Σ99 (771)[1-10] symmetric tilt grain boundary in fcc Ag
functional: r2SCAN meta-GGA
remark: a lower structure may exist; may depend on the cell's size
minimum Ag-Ag internuclear distance: 2.70 angstrom

unmodified cobalt (0001), ordered monolayer of the carboxylic acid C13H26O2 (R-COOH → RCOO* + ½ H2, R = dodecyl), 3.81 molecules per nm², 1 per cell
functional: optB88-vdW on rev-vdW-DF2 geometries
remark: not checked against measurements; noisy by about 0.05 eV
work function of the bare surface: 5.23 eV

the second intermediate in the aqueous cleavage of the Si-O bond of Si(OH)2-O in the ring Si(OH)2O(Si(OH)2O)3 (a cluster model of SiO2) by HF with H3O⁺, 3 further explicit waters, etchant at 1 mol/L, its parts already together, associative path; at this point: adduct
functional: B3LYP-D4/C-PCM
length of the Si–O bond to the leaving group: 1.724 angstrom
length of the new Si-F bond: 1.726 angstrom
entering group–reaction centre–leaving group bond angle: 173 deg

neutral Cr atom interacting with a neutral Pb atom in vacuum, lowest electronic state found, classical scattering by the repulsive part of the potential, by centre-of-mass energy
functional: scalar-relativistic Hartree-Fock
remark: not checked against measurements
σ$_{m}$ at 100 eV: 5.05 Å²
σ$_{m}$ at 300 eV: 3.08 Å²
σ$_{m}$ at 1000 eV: 1.65 Å²
σ$_{m}$ at 3000 eV: 0.896 Å²